First-principles data

Q: What does r2SCAN+rVV10 give for a sheet of TiSnPtSe6 (P312) (4 layers)?
A: The electron affinity (EA) is 5.5 eV.

Q: What does SOGGA give for the (010) face of SnAu2SrSe4 (I222) (11.8 Å film)?
A: The electron affinity (EA) is 4.2 eV.

Q: What does r2SCAN+D3(BJ) give for the (010) face of TiMgO3 (P-1) (9.7 Å film)?
A: The electron affinity (EA) is 3.8 eV.

Q: What does LDA+U give for a (100) film of Rb2NiH4 (about 9 Å thick (on the ordered crystal's own axes), with Cl for the outermost H)?
A: The electron affinity (EA) is 4.1 eV.

Task: estimate the r²SCAN result for a neutral vacancy on the S sublattice (V_S) (site 2 of 3) in a sheet of Sb2S3 (30-atom cell).
Answer: electron affinity (EA) 3.8 eV

Q: What does HSE give for the (010) face of SnPb4S5 (C2/m) (8.3 Å film)?
A: The electron affinity (EA) is 3.1 eV.

Task: estimate the GGA-PBEsol result for the (100) face of Ag5F4Br (I4/m) (7.8 Å film) (remark: doubtful: the cells may differ in a second way, such as a distortion that only some of them made, so their differences needn't come from the stated change).
Answer: electron affinity (EA) 5.1 eV

Q: What does GGA-PBEsol give for the (110) face of RbCl2F (P4/mmm) (14.0 Å film)?
A: The electron affinity (EA) is 3.8 eV.

Task: estimate the GGA-PBEsol result for Se substituting for S in a sheet of ZrS2 (3.12% Se).
Answer: electron affinity (EA) 5.3 eV

Task: estimate the r²SCAN result for the (11-20) face of CaGeO3 (R-3) (10.3 Å film).
Answer: electron affinity (EA) 2.7 eV

Task: estimate the r²SCAN result for the (010) face of Sn3Ge2Si (Cm) (4.3 Å film, hydrogen-capped).
Answer: electron affinity (EA) 3.1 eV

Task: estimate the r²SCAN result for the (010) surface of SnGe3 (Imm2) (6.8 Å film, hydrogen-capped).
Answer: electron affinity (EA) 4.3 eV

Task: estimate the BEEF-vdW result for a freestanding sheet of Sn3O4 (P21/c) (2 layers).
Answer: electron affinity (EA) 3.1 eV

Task: estimate the WC result for the (11-20) face of AlB3N4 (R3m) (5.4 Å film).
Answer: electron affinity (EA) 2.4 eV

Q: What does r²SCAN give for the (100) face of HgAg2GeSe4 (I-42m) (14.7 Å film)?
A: The electron affinity (EA) is 5.4 eV.

Task: estimate the GGA-PBEsol result for a (010)-oriented film of PbInBa2P (about 10 Å thick (on the ordered crystal's own axes)).
Answer: electron affinity (EA) 3.2 eV

Task: estimate the GGA-PBEsol result for the (110) face of NaPSe3 (C2/m) (12.0 Å film).
Answer: electron affinity (EA) 4.0 eV

Task: estimate the r2SCAN+D3(BJ) result for a sheet of At (Cmce) (3 layers).
Answer: electron affinity (EA) 5.0 eV

Task: estimate the GGA-PBEsol result for the (10-10) face of AlSiO3 (P-31m) (8.2 Å film).
Answer: electron affinity (EA) 2.3 eV

Task: estimate the GGA-PBEsol result for the (111) surface of Cs2PoI6 (Fm-3m) (20.3 Å film).
Answer: electron affinity (EA) 4.3 eV

Task: estimate the DFT-LDA result for a freestanding sheet of SiAsS (P-1) (4 layers) (remark: doubtful: the cell may not be fully relaxed).
Answer: electron affinity (EA) 4.2 eV

Task: estimate the r²SCAN result for the (100) face of NiY2BaO5 (Immm) (3.7 Å film) (remark: not the ground state).
Answer: electron affinity (EA) 1.8 eV

Task: estimate the r²SCAN result for the (11-20) surface of KRuTeO6 (P312) (10.4 Å film) (remark: not the ground state).
Answer: electron affinity (EA) 6.0 eV

Q: What does GGA-PBEsol give for the (100) face of RuW2Se4 (P-1) (13.1 Å film)?
A: The electron affinity (EA) is 4.3 eV.